At the DFT-r2SCAN level, Sc₄CSeS₂ in Cmmm shows an average DOS within approximately ±0.4 eV of the Fermi level of 0.318 states/eV per atom.